1. Ta2O5 [Cmmm]: r2SCAN energy relative to the Pmm2 structure -27.83 meV/atom
2. O6Pb2TiZr [P4mm]: PBE energy relative to the Pmm2 structure -7.55 meV/atom